With DFT (r2SCAN), we obtain for In$_{8}$MgCa$_{2}$ [P4/mmm] a shortest Mg–In bond length of 2.94 angstrom, a shortest In–In distance of 3.22 angstrom and a shortest Ca–In bond length of 3.27 angstrom. With r2SCAN+rVV10, we obtain for C$_{24}$H$_{24}$Cl$_{2}$CuN$_{8}$O$_{10}$ [P$\bar{1}$] a shortest O–H bond length of 0.97 angstrom, a shortest C–H bond length of 1.07 angstrom, a shortest C–N bond length of 1.33 angstrom, a shortest O–Cl bond length of 1.44 angstrom and a shortest Cu–N bond length of 1.98 angstrom. With r2SCAN+U, we obtain for Fe$_{5}$Sm$_{3}$O$_{12}$ [Ia$\bar{3}$d] a shortest Fe–O bond length of 1.88 angstrom and a shortest Sm–O bond length of 2.40 angstrom. With r2SCAN+U, we obtain for CoLi$_{3}$NaTeO$_{6}$ [C2] a shortest Te–O bond length of 1.93 angstrom, a shortest Li–O bond length of 2.06 angstrom, a shortest Co–O bond length of 2.08 angstrom and a shortest Na–O bond length of 2.24 angstrom. With DFT (r2SCAN), we obtain for Ca$_{7}$Ba$_{2}$ [P$\bar{3}$1m] a shortest Ca–Ca distance of 3.92 angstrom, a shortest Ba–Ba distance of 4.06 angstrom and a shortest Ba–Ca bond length of 4.06 angstrom. Calculations on dirubidium pentafluoroaluminate (Rb$_{2}$AlF$_{5}$) [P4/mmm] with DFT (r2SCAN) yield a shortest Al–F bond length of 1.79 angstrom and a shortest Rb–F bond length of 2.91 angstrom. Calculations on UO$_{2}$(H$_{2}$AsO$_{4}$)$_{2}$·H$_{2}$O [C2/c] with r2SCAN+rVV10 yield a shortest H–O bond length of 0.97 angstrom, a shortest As–O bond length of 1.68 angstrom and a shortest U–O bond length of 1.78 angstrom. Calculations on TiFeMgO$_{4}$ [P4$_{1}$] with r2SCAN+U yield a shortest Ti–O bond length of 1.88 angstrom, a shortest Mg–O bond length of 1.97 angstrom and a shortest Fe–O bond length of 2.03 angstrom. Calculations on CoZrGe [P4/nmm] with DFT (r2SCAN) yield a shortest Co–Ge bond length of 2.43 angstrom and a shortest Zr–Co bond length of 2.74 angstrom. With r2SCAN+rVV10, we obtain for C$_{10}$H$_{8}$Cl$_{2}$HgN$_{2}$S$_{2}$ [C2/c] a shortest H–C bond length of 1.08 angstrom, a shortest N–C bond length of 1.34 angstrom, a shortest C–C distance of 1.38 angstrom, a shortest C–S bond length of 1.77 angstrom and a shortest Hg–Cl bond length of 2.39 angstrom. With r2SCAN+rVV10, we obtain for TlLi$_{2}$NaBr$_{6}$ [R3] a shortest Li–Br bond length of 2.65 angstrom, a shortest Tl–Br bond length of 2.75 angstrom and a shortest Na–Br bond length of 2.84 angstrom. Calculations on In$_{3}$Zr$_{4}$Hf$_{2}$N$_{3}$ [C2/c] with DFT (r2SCAN) yield a shortest Hf–N bond length of 2.23 angstrom, a shortest Zr–N bond length of 2.28 angstrom and a shortest Hf–In bond length of 3.10 angstrom. With r2SCAN+rVV10, we obtain for NiPS [Pbcn] a shortest P–S bond length of 2.14 angstrom and a shortest Ni–P bond length of 2.16 angstrom. With DFT (r2SCAN), we obtain for La2Y2Ru [C2/m] a shortest La–Ru bond length of 2.68 angstrom and a shortest Y–Ru bond length of 2.78 angstrom. Calculations on PbPuF6 [R-3m] with DFT (r2SCAN) yield a shortest Pu–F bond length of 2.16 angstrom and a shortest Pb–F bond length of 2.44 angstrom. Calculations on Be$_{2}$MgK$_{2}$Se$_{4}$ [C2/m] with DFT (r2SCAN) yield a shortest Be–Se bond length of 2.19 angstrom, a shortest Mg–Se bond length of 2.67 angstrom and a shortest K–Se bond length of 3.31 angstrom. Calculations on In$_{2}$Ba$_{2}$Ge$_{2}$As [C2/m] with DFT (r2SCAN) yield a shortest In–As bond length of 2.67 angstrom, a shortest Ge–Ge distance of 2.72 angstrom and a shortest Ba–As bond length of 3.19 angstrom. With DFT (r2SCAN), we obtain for Ti$_{6}$SiSb$_{2}$ [P$\bar{6}$2m] a shortest Ti–Si bond length of 2.50 angstrom and a shortest Ti–Sb bond length of 2.76 angstrom. Calculations on CoSbSe [P2$_{1}$3] with DFT (r2SCAN) yield a shortest Co–Se bond length of 2.45 angstrom and a shortest Co–Sb bond length of 2.53 angstrom. Calculations on Y$_{2}$Cs$_{2}$SeS$_{3}$ [P3m1] with r2SCAN+rVV10 yield a shortest Y–S bond length of 2.77 angstrom, a shortest Y–Se bond length of 2.86 angstrom and a shortest Cs–S bond length of 3.46 angstrom. Calculations on ThCaRb$_{2}$Se$_{4}$ [P2/m] with r2SCAN+rVV10 yield a shortest Th–Se bond length of 2.88 angstrom, a shortest Ca–Se bond length of 2.99 angstrom and a shortest Rb–Se bond length of 3.39 angstrom. Calculations on Y2HgS4 [Fd-3m] with r2SCAN+rVV10 yield a shortest Hg–S bond length of 2.57 angstrom and a shortest Y–S bond length of 2.73 angstrom. With DFT (r2SCAN), we obtain for ScY$_{2}$LaP$_{4}$ [P2/m] a shortest Sc–P bond length of 2.80 angstrom, a shortest Y–P bond length of 2.80 angstrom and a shortest La–P bond length of 2.90 angstrom. Calculations on Hg$_{2}$Sb$_{3}$Br [C2/c] with r2SCAN+rVV10 yield a shortest Hg–Sb bond length of 2.70 angstrom and a shortest Hg–Br bond length of 3.05 angstrom. With DFT (r2SCAN), we obtain for Ir$_{13}$Fe$_{3}$ [Amm2] a shortest Fe–Ir bond length of 2.67 angstrom and a shortest Ir–Ir distance of 2.67 angstrom. Calculations on Au$_{4}$Cu$_{3}$Ni$_{2}$ [C2/m] with DFT (r2SCAN) yield a shortest Ni–Cu bond length of 2.57 angstrom, a shortest Cu–Au bond length of 2.59 angstrom and a shortest Ni–Au bond length of 2.62 angstrom. Calculations on PaY$_{3}$Li$_{4}$Se$_{8}$ [R$\bar{3}$m] with DFT (r2SCAN) yield a shortest Li–Se bond length of 2.82 angstrom, a shortest Y–Se bond length of 2.87 angstrom and a shortest Pa–Se bond length of 2.90 angstrom. With DFT (r2SCAN), we obtain for RaAlBO$_{3}$F$_{2}$ [P6$_{3}$/m] a shortest B–O bond length of 1.37 angstrom, a shortest Al–O bond length of 1.79 angstrom, a shortest Al–F bond length of 1.85 angstrom and a shortest Ra–F bond length of 2.91 angstrom. With r2SCAN+rVV10, we obtain for C$_{14}$H$_{11}$Br$_{2}$Cu$_{2}$N$_{5}$ [P$\bar{1}$] a shortest N–H bond length of 1.01 angstrom, a shortest C–H bond length of 1.08 angstrom, a shortest C–N bond length of 1.34 angstrom, a shortest C–C distance of 1.38 angstrom, a shortest Cu–N bond length of 1.98 angstrom and a shortest Cu–Br bond length of 2.43 angstrom. Calculations on Pd$_{2}$Ca$_{2}$Si [Fdd2] with DFT (r2SCAN) yield a shortest Pd–Si bond length of 2.43 angstrom and a shortest Ca–Pd bond length of 3.00 angstrom. With r2SCAN+rVV10, we obtain for Ba$_{3}$Te$_{2}$Br [C2/m] a shortest Ba–Te bond length of 3.42 angstrom and a shortest Ba–Br bond length of 3.45 angstrom. Calculations on C$_{13}$H$_{21}$NO$_{4}$S [C2] with r2SCAN+rVV10 yield a shortest H–O bond length of 0.97 angstrom, a shortest C–H bond length of 1.08 angstrom, a shortest C–O bond length of 1.41 angstrom, a shortest O–S bond length of 1.44 angstrom, a shortest C–N bond length of 1.45 angstrom and a shortest C–C distance of 1.51 angstrom.